Calculated properties

We ran r2SCAN+rVV10 on the Mgᵢ defect in orthorhombic As3 In4 P1 (Pmm2) and found that its volume occupied by a single inserted Mg atom is 30.7 Å3 and its total magnetic moment of the cell with one extra Mg atom relative to the pristine cell is 0.00 Bohr magnetons.
When the Mgᵢ defect in tetragonal Ge1 Si1 Sn2 (I-42d) is calculated with r2SCAN, the volume occupied by a single inserted Mg atom is 26.6 Å3 and the total magnetic moment of the cell with one extra Mg atom relative to the pristine cell is 0.00 Bohr magnetons.